Compound & Symmetry & System & Functional & Result \\
\hline
CuZn2InSe4 & I-42m & - & HSE06, with r²SCAN's spin-orbit correction & calculated band gap E$_g$ in the photovoltaic cell 1.42 eV \\
MgNiAs$_2$O$_6$ & P1 & - & r²SCAN+U & B$_0$ 95 GPa \\
Ba$_9$Sc$_2$Si$_6$O$_{24}$ & R-3 & - & HSE06 hybrid DFT & calculated E$_g$^dir 6.42 eV; calculated band gap with SOC 6.20 eV \\
lutetium rhodium germanide (LuRhGe$_2$) & Cmcm & ISPIN = 1 & r²SCAN+rVV10 & calculated density 9.60 g/cm3; cohesive energy of the solid 5.36 eV/atom; DOS at the Fermi level 0.362 per eV per atom \\